Calculated properties

formula, symmetry, functional, energy of formation [eV/atom]
AlIr₆Nb₂Si₃, #107, DFT (r2SCAN), -0.68